First-principles data

Calculations on MgZn5S5Se in P3m1 with HSE yield a calculated band gap of 2.83 eV.